First-principles data

diamond(111)/TiB interface; DFT-r2SCAN; interfacial energy: 2.82 J/m2
Si(111)/MoSi<sub>2</sub> interface, with interfacial Hf; DFT-r2SCAN; interfacial energy: 1.27 J/m2
GaSb(110)/Sn interface; DFT-r2SCAN; interfacial energy: 0.35 J/m2
F-terminated diamond(110)/Ru<sub>2</sub>Si interface; DFT-r2SCAN; interfacial energy: -2.96 J/m2
AlP(001)/ZrNi<sub>3</sub> interface; DFT-r2SCAN; interfacial energy: 0.88 J/m2
InGaAs<sub>2</sub>(001)/VPt<sub>2</sub> interface; DFT-r2SCAN; interfacial energy: 0.98 J/m2
AlN(000-1)/RuO<sub>2</sub> interface; DFT-r2SCAN; interfacial energy: -3.01 J/m2
NbPtSi on AlGaSb2(001); DFT-r2SCAN; interfacial energy: 1.07 J/m2
YSn3 on In2AsP(001); DFT-r2SCAN; interfacial energy: -0.13 J/m2
3C-SiC(100)/PdCu interface; DFT-r2SCAN; interfacial energy: 0.39 J/m2
Ge(110)/V interface; DFT-r2SCAN; interfacial energy: 0.17 J/m2
ScNi2 on GaP(001); DFT-r2SCAN; interfacial energy: 0.01 J/m2
PtIn2 on GaSb(001); DFT-r2SCAN; interfacial energy: 0.58 J/m2
TaB on Ge(110); DFT-r2SCAN; interfacial energy: 1.85 J/m2
BP(001)/WGe<sub>2</sub> interface; DFT-r2SCAN; interfacial energy: 0.72 J/m2
3C-SiC(100)/NiAs interface; DFT-r2SCAN; interfacial energy: 1.37 J/m2
InAlP<sub>2</sub>(001)/TaB interface; DFT-r2SCAN; interfacial energy: 1.60 J/m2
6H-SiC(000-1)/RhGa interface; DFT-r2SCAN; interfacial energy: 1.50 J/m2
H-terminated diamond(111)/Pd<sub>2</sub>Si interface; DFT-r2SCAN; interfacial energy: 0.31 J/m2
β-Ga<sub>2</sub>O<sub>3</sub>(-201)/ScB<sub>2</sub> interface; DFT-r2SCAN; interfacial energy: -2.25 J/m2
ZrSi2 on ZnSe(110); DFT-r2SCAN; interfacial energy: 0.39 J/m2
β-Ga<sub>2</sub>O<sub>3</sub>(001)/MgIn interface; DFT-r2SCAN; interfacial energy: -2.49 J/m2
Si(100)/Ru<sub>2</sub>Si interface, with interfacial Sn; DFT-r2SCAN; interfacial energy: -0.03 J/m2
β-Ga<sub>2</sub>O<sub>3</sub>(001)/ZrOs interface; DFT-r2SCAN; interfacial energy: -0.50 J/m2
Ni2Ge on InGaP2(110); DFT-r2SCAN; interfacial energy: 0.84 J/m2
β-Ga<sub>2</sub>O<sub>3</sub>(100)/Ti<sub>4</sub>P<sub>3</sub> interface; DFT-r2SCAN; interfacial energy: -1.79 J/m2
CrP2 on GaN(10-10); DFT-r2SCAN; interfacial energy: 1.69 J/m2
3C-SiC(100)/LaSi interface; DFT-r2SCAN; interfacial energy: 1.73 J/m2
InAlP<sub>2</sub>(110)/YNi interface; DFT-r2SCAN; interfacial energy: -1.67 J/m2
InAlP<sub>2</sub>(110)/Sc<sub>2</sub>Pt interface; DFT-r2SCAN; interfacial energy: -0.50 J/m2
Er3Si5 on Si(001), with segregated Ir; DFT-r2SCAN; interfacial energy: 0.42 J/m2
GaN(0001)/V<sub>3</sub>Ge interface; DFT-r2SCAN; interfacial energy: 1.31 J/m2